Simulation summary

We ran DFT-PBEsol on Pr2Ru3Ge5 (space group P4/mnc) and found that its PBEsol gap of the bands other than f, at the valence in the Hubbard-I limit is 0.0 eV.

We ran DFT-PBEsol on Cs2LaNdSe4 (space group P2/m) and found that its PBEsol gap of the bands other than f, at the valence in the Hubbard-I limit is 1.6 eV.